DFT results

Cu3Ag3Sn2 (P21/m), 2 + 2 superlattice | BEEF-vdW | density of electronic states g(E) within roughly 0.4 eV on either side of the Fermi level 0.277 states/eV per atom
Ti2PdIrSiGe (Pm, no. 6), 1 + 1 superlattice | DFT-HSE06 | density of electronic states g(E) within roughly 0.4 eV on either side of the Fermi level 0.460 states/eV per atom